Simulation summary

When a neutral Ru vacancy (3-fold site) in TaRuB in Pmma (36-atom cell, from the pure elements) is calculated with r²SCAN, the E_form is 2.48 eV.
When AuMgSr2 in P4/mmm is calculated with LDA (remark: doubtful), the average band velocity magnitude at EF is 4.034 10⁵ m/s.
When K substituting for Cs (site 1 of 2) in Cs3RhF6 in R-3 (1 in 9) is calculated with SOGGA11 (remark: doubtful), the substitutional energy is -0.20 eV.
We ran WC on MgAsP in Pna21 (remark: doubtful: it includes the strain energy of another functional's geometry) and found that its formation energy per atom is -0.29 eV/atom.
When the (001) facet of GaCuMg4 in C2/c (9.5 Å thick film) is calculated with optB86b-vdW, the DOS near EF (about ±0.2 eV) is 0.429 states/eV per atom.
When the (11-20) facet of Sn2Au2LaBa in P-3m1 (4.8 Å thick film) is calculated with PET-OMat-S (machine-learned potential), the surface energy per unit area is 0.66 J/m2.
We ran GGA-PBEsol on Pt6Pd in C2/m and found that its cell volume per atom is 14.9 A^3/atom.
We ran HSE06 on the (110) surface of stishovite (SiO2) in P42/mnm (8.9 Å film) and found that its ionization potential is 8.96 eV. When SiO2 (amorphous) is measured, the ionisation energy is 9.4 eV.
When neutral interstitial lithium (Li(i)) in InPtF6 in P-1 (32-atom supercell, referenced to the pure elements) is calculated with LDA (remark: doubtful: it includes the strain energy of another functional's geometry), the E_form is -3.74 eV.
We ran r²SCAN on a palladium-on-platinum substitution (Pd(Pt)) (site 1 of 2) in Cu3Pt4 in R3 (on 1 of 16 sublattice sites) and found that its DOS near EF (about ±0.4 eV) is 0.764 states/eV per atom.
We ran GGA-PBEsol on a neutral missing scandium atom (v(Sc)) (site 2 of 5) in AlSc5YN7 in Cm (28-site supercell) (remark: doubtful: the moment doesn't fit the electron count, so bands are partly filled on this k-mesh) and found that its total magnetization of the cell is 1.495 μ_B and its maximum local spin moment is 0.326 μ_B.
When a tin-on-gallium substitution (Sn(Ga)) (site 3 of 3) in Ga4Zn3Ca2Si in C222 (on 1 of 12 sublattice sites) is calculated with HSE06, the substitutional energy is 0.60 eV.
We ran DD-r²SCANH on NbTaCd2O7 in Cm and found that its E_onset (α = 10 μm⁻¹) is 6.245 eV, its optical reflectivity at a wavelength of 589 nm is 8.951 %, its n at 589 nm is 1.854, its k at 589 nm is 0.000, its n at 193 nm is 2.508 and its k at 193 nm is 0.286.
When a silicon-on-boron substitution (Si(B)) in Al6BAs7 in R3m (on 1 of 4 sublattice sites) is calculated with GGA-PBEsol (remark: doubtful: the moment doesn't fit the electron count, so bands are partly filled on this k-mesh), the total magnetization of the cell is 0.556 μ_B and the maximum local spin moment is 0.087 μ_B.
We ran LDA on the (100) surface of La4Ag3Sn in I4/mmm (5.4 Å film) and found that its DOS near EF (about ±0.2 eV) is 1.406 states/eV per atom.
When neutral interstitial fluorine (F(i)) in glaserite-type K1.5Na0.5MoO4 in P-3m1 (42-atom supercell, referenced to the pure elements) is calculated with MS0 (remark: doubtful: it includes the strain energy of another functional's geometry), the E_form is -1.10 eV.